First-principles data

Task: estimate the harmonic transition-state theory on optB88-vdW//rev-vdW-DF2 result for CH3CH(CH3)OH* dissociation to CH3C(CH3)OH* + H* on C2H5/Ru(0001) with 4.9 C2H5 species/nm² (A = 1.02 nm²) (remark: the same calculation in rev-vdW-DF2 missed its lab check on clean surfaces' barriers; the layer has a lower arrangement that the search missed; the search may have missed a lower arrangement of the layer; may be too fast, as any rise to the separated fragments isn't counted).
Answer: log10(kf/s⁻¹) at 200 °C -0.6, log10(kf/s⁻¹) at 300 °C 1.7, log10(kf/s⁻¹) at 400 °C 3.3 and log10 of the reactive uptake coefficient at 300 °C, excluding site blocking by the layer -9.8